Simulation summary

ZrTiCu (space group P4/nmm, tetragonal), (100) surface plane, film thickness 4.6 Å by HISS → work function 3.57 eV
Y3NiCu2Al3 (space group P-62m), (10-10) surface, 6.0 Å film by DFT (LDA) → work function 2.55 eV
UNI (space group P4/nmm, tetragonal), freestanding sheet, number of layers: 2 by r²SCAN+D3(BJ) (remark: doubtful) → work function 4.43 eV
Ti4TaMn (space group C2/m), (010) surface, 8.9 Å film by DFT-PBEsol → work function 4.42 eV
Ba8Ca (space group I4/mmm, tetragonal), (110) surface plane, film thickness 9.0 Å by DFT-HSE06 → work function 2.29 eV
Ti2TaMo3, slab model of the (110) surface, thickness: approx. 9 Å by DFT-PBEsol → work function 4.62 eV
Zr6CuAs2 (space group P-62m, hexagonal), (10-10) surface plane, film thickness 6.4 Å by optPBE-vdW → work function 3.83 eV
ScZr7 (space group Immm, orthorhombic), (100) surface plane, film thickness 7.8 Å by DFT-HSE06 → work function 3.13 eV
Y3Pd2Sn3 (space group P-62m), (10-10) surface, 6.5 Å film by DFT-HSE06 → work function 3.73 eV
La2Pd3Zn6 (space group P-62m, hexagonal), (10-10) surface plane, film thickness 19.8 Å by HISS → work function 3.51 eV
ScPtAgZn, slab model of the (110) surface, ~9 Å thick, outermost Ag replaced by Cd by DFT-HSE06 → work function 3.88 eV
Zr3Ni4Si2 (space group P-62m, hexagonal), (10-10) surface plane, film thickness 5.4 Å by DFT-HSE06 → work function 3.62 eV